{"compound": "clean (0001) surface of ruthenium", "system": "reaction CoCp2 → C10H9Co* + H* (by C-H scission; CoCp2 = bis(cyclopentadienyl)cobalt) at a full inhibitor layer of butanethiol (bound by BuSH → C4H9S* + ½ H2; 5.7 per nm²), cell footprint 1.57 nm², gas pressure set to 10 Pa", "method": "transition-state theory on r2SCAN+rVV10", "remark": "not checked against measurements; a structure isn't fully relaxed; from a constrained structure, not a true saddle; the inhibitors move aside, over an unknown barrier; with estimated vibrations", "Arrhenius activation energy of the reaction from the adsorbed state (250 °C) [eV]": 4.55, "log10 of the prefactor of the reaction from the adsorbed state in s⁻¹ (250 °C)": 11.7, "log10 of the rate constant of the reaction from the adsorbed state in s⁻¹ (250 °C)": -32.1, "log10 of the reaction probability per collision (250 °C)": -44.6}
{"compound": "clean (111) surface of copper", "system": "reaction Ru(tmm)(CO)3 → Ru(tmm)(CO)2* + CO* (Ru(tmm)(CO)3 = tricarbonyl(trimethylenemethane)ruthenium) at a full inhibitor layer of (dimethylamino)dimethyl(octyl)silane (bound by SiMe2(nOct)(NMe2) → SiC12H28N* + ½ H2; 1.3 per nm²), cell footprint 1.48 nm², gas pressure set to 10 Pa", "method": "transition-state theory on optB88-vdW//r2SCAN+rVV10", "remark": "not checked against measurements; from a constrained structure, not a true saddle; the inhibitors move aside, over an unknown barrier; the top may be a constrained point on the way into the layer; with estimated vibrations", "Arrhenius activation energy of the reaction from the adsorbed state (250 °C) [eV]": 1.13, "log10 of the rate constant of the reaction from the adsorbed state in s⁻¹ (250 °C)": 1.2, "log10 of the reverse rate constant in s⁻¹ (250 °C)": 1.4, "log10 of the forward rate per site in s⁻¹, ignoring the reverse reaction (250 °C)": -6.1}
{"compound": "clean (110) surface of tungsten", "system": "reaction [C4H9S]* + Si2Cl6 → Cl* + [C4H9S]Si(SiCl3)Cl2 at a full inhibitor layer of butanethiol (bound by BuSH → C4H9S* + ½ H2; 6.1 per nm²), less one molecule per cell,, cell footprint 1.48 nm², gas pressure set to 10 Pa", "method": "transition-state theory on r2SCAN+rVV10", "remark": "not checked against measurements; from a constrained structure, not a true saddle; the reference layer relaxed to a lower form; the top may be a constrained point on the way into the layer; with estimated vibrations", "Arrhenius activation energy of the reaction from the adsorbed state (400 °C) [eV]": 1.81, "log10 of the prefactor of the reaction from the adsorbed state in s⁻¹ (400 °C)": 12.2, "log10 of the rate constant of the reaction from the adsorbed state in s⁻¹ (400 °C)": -1.4, "log10 of the reaction probability per collision (400 °C)": -15.2}
{"compound": "bare TiN(100) surface", "system": "reaction Ru(acac)2(CO)2 → C12H13O6Ru* + H* (by C-H scission, with the H going to the surface's N; Ru(acac)2(CO)2 = bis(acetylacetonato)dicarbonylruthenium) at a full inhibitor layer of butanethiol (bound by BuSH → C4H9S* + ½ H2; 5.6 per nm²), cell footprint 1.78 nm², gas pressure set to 10 Pa", "method": "transition-state theory on r2SCAN+rVV10", "remark": "not checked against measurements; from a constrained structure, not a true saddle; the inhibitors move aside, over an unknown barrier; the reference layer relaxed to a lower form; with estimated vibrations", "Arrhenius activation energy of the reaction from the adsorbed state (250 °C) [eV]": 5.28, "log10 of the prefactor of the reaction from the adsorbed state in s⁻¹ (250 °C)": 9.7, "log10 of the rate constant of the reaction from the adsorbed state in s⁻¹ (250 °C)": -41.1, "log10 of the reaction probability per collision (250 °C)": -56.4}